Calculated properties

compound  symmetry  case  functional  result
orthorhombic BeCdSeTe  No. 25  +1.5% axial strain in the [001] direction  r2SCAN  maximum distance from Te to its first-shell neighbors 2.469 Å; strain averaged over the two transverse directions -0.556 %
PtTe5  Cmmm  at 4.5 GPa  r2SCAN+rVV10  maximum distance from Te to its first-shell neighbors 3.195 Å; change in cell volume -9.007 %
monoclinic BiSbSTe2  No. 8  -1% axial strain in the [010] direction  r2SCAN+D3(BJ)  maximum distance from Te to its first-shell neighbors 3.178 Å; strain averaged over the two transverse directions 0.346 %
orthorhombic BeZn4SeTe4  No. 44  -  r2SCAN  maximum distance from Te to its first-shell neighbors 2.646 Å
monoclinic BaSr2CaTe4  No. 10  +1% isotropic strain within the (100) plane  r2SCAN  maximum distance from Te to its first-shell neighbors 3.438 Å; (100) out-of-plane strain -0.883 %
orthorhombic Ca2Y2AgAuTe6  No. 38  +1% isotropic strain within the (001) plane  r2SCAN  maximum distance from Te to its first-shell neighbors 3.317 Å; (001) out-of-plane strain -0.820 %
monoclinic Ag2CdGeSe2Te2  No. 5  +0.5% axial strain in the [010] direction  r2SCAN  maximum distance from Te to its first-shell neighbors 2.859 Å; strain averaged over the two transverse directions -0.206 %
triclinic BeAl2Te3Se  No. 1  -1.5% axial strain in the [100] direction  r2SCAN  maximum distance from Te to its first-shell neighbors 2.645 Å; strain averaged over the two transverse directions 0.499 %
orthorhombic Cu2GeS2Te  No. 44  -  r2SCAN  maximum distance from Te to its first-shell neighbors 2.624 Å
orthorhombic NaYSeTe  No. 24  -1.6% isotropic strain within the (001) plane  r2SCAN  maximum distance from Te to its first-shell neighbors 3.116 Å; (001) out-of-plane strain 5.913 %
Be2Hg4TeSe5  Cm  -1.5% biaxial strain in the (001) plane  HSE06  maximum distance from Te to its first-shell neighbors 2.761 Å; (001) out-of-plane strain 0.987 %
monoclinic La3Y3Bi3Te2Se  No. 8  P = 3 GPa  r2SCAN  maximum distance from Te to its first-shell neighbors 3.213 Å; change in cell volume -4.492 %
monoclinic SnPtS2Te2  No. 10  -1.2% axial strain in the [100] direction  r2SCAN+D3(BJ)  maximum distance from Te to its first-shell neighbors 2.852 Å; strain averaged over the two transverse directions 0.194 %
monoclinic Sc4SbTe4  No. 12  -3% axial strain in the [001] direction  r2SCAN  maximum distance from Te to its first-shell neighbors 2.959 Å; strain averaged over the two transverse directions 0.811 %
orthorhombic Mg5S3SeTe  No. 44  P = 2 GPa  r2SCAN  maximum distance from Te to its first-shell neighbors 2.706 Å; change in cell volume -3.522 %
monoclinic PbCdSn2Te4  No. 10  -2.4% axial strain in the [001] direction  r2SCAN  maximum distance from Te to its first-shell neighbors 3.221 Å; strain averaged over the two transverse directions 0.814 %